DFT results

| crystal | symmetry | method | remark | top zone-centre optical mode [cm-1] |
|---|---|---|---|---|
| Li5PSe | P4/mmm | MACE-MPA-0 (machine-learned potential) | without LO-TO splitting | 445 |